Formula, Space group, System, Theory, Formation energy from the elements [eV per atom]
YIr2Al, R-3m, -, DFT-PBEsol, -0.89
CaZn3Ga2, P6/mmm, -, DFT-r2SCAN, -0.23
OsSiS, Pmn21, -, DFT-r2SCAN, -0.42
CaLa3H2, R3m, -, DFT-r2SCAN, -0.30
Sr2Bi2ICl, P4/nmm, -, rev-vdW-DF2, -1.42
CuGaS2, P21/m, -, r²SCAN+rVV10, -0.48
ThTe2I2, C2/m, -, vdW-DF3-opt2, -0.99
NaMg2Sb2, P-3m1, no spin, DFT-r2SCAN, -0.46
Rb2PtH3I3, P31m, -, r²SCAN+rVV10, -0.78
NaTh2N3, Immm, -, r²SCAN+rVV10, -1.54
Sb3AsO6, P21, -, r²SCAN+rVV10, -1.40
NaIn(CO3)2, P2/c, -, DFT-HSE06, -1.61
WSiO4, C2/m, -, DFT-PBEsol, -2.35
Pb2InNbO6, Imm2, -, DFT-HSE06, -1.80
LiCeON, P4/nmm, -, r²SCAN+rVV10, -2.02
CaAgAs, P-62m, -, DFT-r2SCAN, -0.90